First-principles data

Formula, Space group, Method, Remark, Result
WMn3S6, R3, DFT (r2SCAN), without spin-orbit coupling, theoretical E_gap 0.06 eV
SnMoO2, P3m1, rev-vdW-DF2, -, magnetization M 0.00 Bohr magnetons per atom